Computed values

DFT (PBEsol) predicts that SrPbFeTaO6 in F-43m (remark: not the ground state) has a net magnetization of 0.49 μ_B/atom. SCAN+rVV10 predicts that Ba2FeCd in R3m has a net magnetization of 0.00 μ_B/atom. LDA+U gives DyIrSi3 in I4mm a net magnetization of 1.00 μ_B/atom. PBEsol+SOC predicts that Rb2VF4 in I4/mmm has a net magnetization of 0.00 μ_B/atom. r2SCAN+rVV10 gives NbCo5 in Cmmm a net magnetization of 1.07 μ_B/atom. DFT (PBEsol) gives MnPb2 in I4/mcm a net magnetization of 0.00 μ_B/atom. DFT (PBEsol) predicts that BaRuFeO6 in P312 (remark: doubtful) has a net magnetization of 0.01 μ_B/atom. HSE12 predicts that elpasolite Cs2KCuF6 (-0.8% biaxial strain in the (111) plane) has a net magnetization of 0.20 μ_B/atom. hybrid DFT (HSE06) gives Cs2PbMnBr6 in P-3m1 a net magnetization of 0.50 μ_B/atom. HSE12 gives half-Heusler ErPtSb a net magnetization of 1.00 μ_B/atom. DFT (PBEsol) gives VNiPt2 in P4/mmm a net magnetization of 0.27 μ_B/atom. DFT-LDA predicts that gamma′-Co4N (+2.4% biaxial strain in the (001) plane, other dimensions held) has a net magnetization of 1.23 μ_B/atom.